First-principles data

Formula; Space group; Case; Method; Remark; Result
eta-manganese(II) nitride; -; Pt_Mn (5-fold site), sublattice concentration 1/24; PBEsol; -; "mean density of states in a window of roughly ±0.4 eV centred on EF 0.684 states/eV per atom; spin polarization near EF -13.79 %; net spin magnetization integrated over the cell 1.656 μ_B; largest on-site spin moment 2.591 μ_B"
β-tungsten; -; Ti_W (14-fold site), doped with 6.25% titanium; PBEsol; -; mean density of states in a window of roughly ±0.4 eV centred on EF 0.512 states/eV per atom
Nb2TiSiC4; P3m1; neutral C vacancy (next to 4 Nb), 32-atom cell; MN15-L; -; mean density of states in a window of roughly ±0.4 eV centred on EF 0.335 states/eV per atom
La₄Pt; I4/m, No. 87; neutral Laᵢ, 25-atom supercell; HSE06; -; mean density of states in a window of roughly ±0.4 eV centred on EF 0.921 states/eV per atom
Ti3In; Pm-3m; -; r2SCAN; -; mean density of states in a window of roughly ±0.4 eV centred on EF 1.228 states/eV per atom
D022 tantalum trialuminide; -; Mn_Ta, doped with 20% manganese; r2SCAN; -; "mean density of states in a window of roughly ±0.4 eV centred on EF 0.184 states/eV per atom; spin polarization near EF -12.25 %; net spin magnetization integrated over the cell 2.381 μ_B; largest on-site spin moment 2.964 μ_B"
MgAu₅Cu₄; P4/mmm, No. 123; neutral V_Cu (next to 8 Au and 6 Cu), 40-atom supercell; PBEsol; -; mean density of states in a window of roughly ±0.4 eV centred on EF 0.295 states/eV per atom
V₁₀Ge₇; P3̄1m, No. 162; Al_Ge (6-fold site), doped with 14.3% aluminum; HSE06; -; mean density of states in a window of roughly ±0.4 eV centred on EF 0.470 states/eV per atom
Co₃NiSi₂; Pmn2₁, No. 31; Ir_Co (site 2 of 3), sublattice concentration 1/12; r2SCAN; -; "mean density of states in a window of roughly ±0.4 eV centred on EF 0.469 states/eV per atom; spin polarization near EF -24.33 %; net spin magnetization integrated over the cell 9.716 μ_B; largest on-site spin moment 1.182 μ_B"
hexagonal ditantalum nitride; P3̄1m, No. 162; -; mBEEF; -; mean density of states in a window of roughly ±0.4 eV centred on EF 0.362 states/eV per atom
Ti₈Al₂CN₅; P3̄m1, No. 164; Zn_Al, doped with 25% zinc; r2SCAN; -; mean density of states in a window of roughly ±0.4 eV centred on EF 0.367 states/eV per atom
YPd₈Ga₄; C2/m, No. 12; In_Ga, sublattice concentration 1/8; r2SCAN+rVV10; -; mean density of states in a window of roughly ±0.4 eV centred on EF 0.392 states/eV per atom
TiNiAl₂; P4/mmm, No. 123; neutral Ti_Al, 32-atom supercell; HSE06; -; mean density of states in a window of roughly ±0.4 eV centred on EF 0.399 states/eV per atom
Sc₃PdGa₅; P31m, No. 157; neutral Gaᵢ, 27-atom supercell; PBEsol; -; mean density of states in a window of roughly ±0.4 eV centred on EF 0.385 states/eV per atom
Mg₂PdAu₃Zn₁₀; Cm, No. 8; -; r2SCAN; -; mean density of states in a window of roughly ±0.4 eV centred on EF 0.271 states/eV per atom
Fe₂RhAu; P4/mmm, No. 123; Ga_Au, sublattice concentration 1/8; r2SCAN; -; "mean density of states in a window of roughly ±0.4 eV centred on EF 0.623 states/eV per atom; spin polarization near EF -59.79 %; net spin magnetization integrated over the cell 56.84 μ_B; largest on-site spin moment 3.266 μ_B"
Nb3Ni; Pm-3n; neutral Nb vacancy, 32-atom cell; HSE06; -; mean density of states in a window of roughly ±0.4 eV centred on EF 0.702 states/eV per atom
Sc₈ZrN₆; R3̄, No. 148; O_N, doped with 16.7% oxygen; OFR2; doubtful: the average over energy may be far from the value at the Fermi level itself, and can even change the other way; mean density of states in a window of roughly ±0.4 eV centred on EF 0.435 states/eV per atom
Rh2NiZn3; P-3m1; -; r2SCAN+rVV10; -; mean density of states in a window of roughly ±0.4 eV centred on EF 0.453 states/eV per atom
Ti; P6/mmm; -; BEEF-vdW; -; mean density of states in a window of roughly ±0.4 eV centred on EF 1.213 states/eV per atom
PtPd₄Bi; C2/m, No. 12; Pb_Bi, sublattice concentration 1/6; PBEsol; -; mean density of states in a window of roughly ±0.4 eV centred on EF 0.804 states/eV per atom
La₄PtPd₃; Pmm2, No. 25; -; rMS-RPBEl; -; mean density of states in a window of roughly ±0.4 eV centred on EF 0.742 states/eV per atom
Ge₄SiC; I4̄m2, No. 119; -; HSE06; -; mean density of states in a window of roughly ±0.4 eV centred on EF 0.026 states/eV per atom
TiRu₂IrCo₄; C2/m, No. 12; Rh_Co (site 1 of 3), sublattice concentration 1/16; SOGGA; -; mean density of states in a window of roughly ±0.4 eV centred on EF 1.273 states/eV per atom